First-principles data

With DFT-r2SCAN, we obtain for an O atom (bonded to 2 In, 1 Ga and 1 Zn; 3.22 Å from the defect) at interstitial H (charge -1; as H on metal; nearest metals Zn at 1.7 Å, In at 2.1 Å, Zn at 2.9 Å, Ga at 3.0 Å and In at 3.2 Å) in glassy InGaZnO4 (remark: such values missed their lab check; a learned potential made the glass; usually not the lowest form at this charge; includes a lasting rearrangement of the glass) a C_Q(¹⁷O) of -2.18 MHz and a ηQ of 0.13.